DFT results

mBJ gives AsCa$_3$Sb in Pnma a calculated mBJ band gap indirectness (E$_{dir}$ − E$_g$) of 0.00 eV.
mBJ gives AsK$_3$Se$_3$ in P2$_1$3 a calculated mBJ band gap indirectness (E$_{dir}$ − E$_g$) of 0.00 eV.
mBJ gives Li$_2$O$_2$Pd in Immm a calculated mBJ band gap indirectness (E$_{dir}$ − E$_g$) of 0.50 eV.
mBJ gives Cd$_2$Cl$_2$S in I-42d a calculated mBJ band gap indirectness (E$_{dir}$ − E$_g$) of 0.00 eV.